Simulation summary

- Li2InAlSe4 [I-4]: rSCAN (remark: doubtful: it includes the strain energy of another functional's geometry) formation energy -1.2 eV per atom
- V2MoFe [F-43m]: PBEsol+SOC magnetic moment 0.1 μB per atom
- Ag₂CuSbS₄ [I4̄2m]: DFT-r2SCAN lattice constant a 5.451 Å, lattice constant c 12.05 Å, density 4.910 g/cm³, mean distance to the nearest neighbour 2.378 Å
- CuAu3F8 [C2/m]: HSE06+D3(BJ) formation energy -1.0 eV per atom
- ordered Mg₀.₇₅Zn₀.₂₅O [P4/nmm], -1.5% (001) biaxial strain: rigid-ion Morse (force field) volume 9 Å³ per atom
- Cs2PtF4Cl2 [I4/mmm]: DFT-PBEsol hole mass (harmonic mean over directions) 2.450 m_e, shear modulus (Hill average) 6.77 GPa, Young's modulus (Hill average) 17.26 GPa, elastic constant C11 36.15 GPa, elastic constant C12 9.09 GPa
- PdNiCuSn [I4̄m2]: DFT-PBEsol phonon-limited resistivity at 300 K 7 μΩ cm
- Rb₂PdH₄ [P4₂/mnm]: DFT-r2SCAN highest zone-centre vibration of the computed cell 1875 cm⁻¹